C2Ca2Ir (No. 164) by r²SCAN -> volume 18.4 Å3/atom
Ag2Br8CaCe (No. 10) by r²SCAN+rVV10 -> volume 30.6 Å3/atom
Co4La3Si4 (No. 71) by r²SCAN -> volume 18.3 Å3/atom
GaRh2Y6 (No. 71) by r²SCAN -> volume 25.5 Å3/atom
NiRhTa (No. 194) by r²SCAN -> volume 13.8 Å3/atom
BiGa2Sc5 (No. 140) by r²SCAN -> volume 22.0 Å3/atom
F9K3MnZn2 (No. 123) by r²SCAN+U -> volume 13.8 Å3/atom
Co3Ge8Y4 (No. 25) by r²SCAN -> volume 18.3 Å3/atom